DFT results

According to r2SCAN+rVV10, C₂₂H₂₆CdN₈O₆ (space group No. 2) has a mean atoms-in-molecules (AIM) basin volume for Cd of 15.8 Å³, a mean atoms-in-molecules (AIM) basin volume for C of 9.2 Å³, a mean atoms-in-molecules (AIM) basin volume for O of 15.7 Å³, a mean atoms-in-molecules (AIM) basin volume for N of 11.3 Å³ and a mean atoms-in-molecules (AIM) basin volume for H of 5.8 Å³. According to r2SCAN shifted to the HSE06 gap, MgTiO3 (space group I4/mcm) has a direct optical absorption onset E_onset at 1 μm⁻¹ of 4.02 eV, a theoretical energy difference ΔE (absorption onset minus band gap) of 0.27 eV, a direct optical absorption onset E_onset at 10 μm⁻¹ of 4.07 eV, an α_dir(589 nm) of 0.00 per μm and a limiting efficiency of a 0.5-micrometre-thick solar cell based on the direct absorption spectrum of 0.0 %. According to r²SCAN, Ir1 Ni1 Sn2 Sr1 (space group No. 119) has a nickel 3d occupation number per atom of 8.9, an occupied Ni 3d band centre relative to E_F of -1.93 eV, an iridium 5d occupation number per atom of 8.3, an occupied Ir 5d band centre relative to E_F of -2.69 eV, a tin 5s occupation number per atom of 1.5 and an occupied Sn 5s band centre relative to E_F of -7.98 eV. According to r2SCAN+U, Mn1 O7 Si2 Yb1 (space group No. 5) has a mean atoms-in-molecules (AIM) basin volume for Yb of 12.4 Å³, a mean atoms-in-molecules (AIM) basin volume for Mn of 8.2 Å³, a mean atoms-in-molecules (AIM) basin volume for Si of 2.8 Å³ and a mean atoms-in-molecules (AIM) basin volume for O of 14.2 Å³. According to r²SCAN, Ba1 Co2 Ga3 (space group No. 63) has a barium 5p occupation number per atom of 5.9, an occupied Ba 5p band centre relative to E_F of -13.64 eV, a cobalt 3d occupation number per atom of 7.8, an occupied Co 3d band centre relative to E_F of -2.23 eV, a gallium 4s occupation number per atom of 1.2 and an occupied Ga 4s band centre relative to E_F of -6.75 eV. At the HSE level, Ag1 I2 Rb1 (space group No. 63) shows a theoretical E_g (direct) of 3.09 eV, a theoretical electronic band gap E_g with SOC included of 2.90 eV and a theoretical minimum vertical band gap in the presence of SOC of 2.90 eV. According to r2SCAN+rVV10, Cl3 Pa1 (space group No. 63) has a DOS effective mass m*_DOS (holes) of 20 m₀, a N_v at 300 K of 2.2e+21 per cm³ and an energy offset ΔE to the next same-spin valence band of 0.00 eV. According to r²SCAN, LaNi2Ga2 (space group I4/mmm) has an atomic volume of 18 Å³ per atom.